Simulation summary

Within optB88-vdW on rev-vdW-DF2 geometries, an ordered monolayer of the carboxylic acid C13H26O2 (R-COOH → RCOO* + ½ H2, R = dodecyl) on pristine W(110) (1-molecule cell, 4.72 molecules/nm²) (remark: this kind of calculation missed its lab check; such changes were mostly too negative; noisy by about 0.05 eV) is found to have a change in work function after coating (Δφ) of -2.16 eV. Within rev-vdW-DF2, an ordered monolayer of the phosphonic acid C12H11O3P (R-PO(OH)2 → RPO3H* + ½ H2, R = biphenyl-4-yl) on bare Cu(100) (3.94 molecules per nm², 2 per cell) (remark: this kind of calculation missed its lab check; such changes were mostly too negative) is found to have a change in work function after coating (Δφ) of -1.72 eV. Within r2SCAN+rVV10 on rev-vdW-DF2 geometries, an ordered monolayer of the sulfonic acid C8H18O3S (R-SO3H → RSO3* + H*, R = octyl, H* on a surface anion) on bare monoclinic HfO₂(001) substrate (2-molecule cell, 2.53 molecules/nm²) (remark: this kind of calculation missed its lab check; such changes were mostly too negative; includes a rearrangement of the surface) is found to have a work function shift ΔΦ on coating (vacuum-level step, excluding band bending) of -1.29 eV. An ordered monolayer of the silanetriol C12H12O3Si (O-H* + R-Si(OH)3 → O-Si(OH)2R* + H2O, R = biphenyl-4-yl) on hydroxylated α-Al2O3(0001), with 15.3 bridging OH per nm² (3.41 molecules per nm², 2 per cell) was studied in rev-vdW-DF2 (remark: this kind of calculation missed its lab check; such changes were mostly too negative; the silanes aren't cross-linked), where its work function shift ΔΦ on coating (vacuum-level step, excluding band bending) equals 0.53 eV. Within optB88-vdW on rev-vdW-DF2 geometries, an ordered monolayer of the carboxylic acid C3H6O2 (R-COOH → RCOO* + ½ H2, R = ethyl) on pristine Mo(110) (2-molecule cell, 4.09 molecules/nm²) (remark: this kind of calculation missed its lab check; such changes were mostly too negative; noisy by about 0.05 eV; a carboxylate has bent over, and binds through its carbon too) is found to have a change in work function after coating (Δφ) of -0.83 eV.